DFT results

CaZnSn(110) (space group F-43m), slab thickness = 11.7 Å / vdW-DF-cx (remark: doubtful: it includes the strain energy of another functional's geometry) / E_surf 1.0 J/m^2
La2Pd6B(0001) (space group P-3m1), slab thickness = 5.3 Å / GAM (remark: doubtful: it includes the strain energy of another functional's geometry) / E_surf 0.7 J/m^2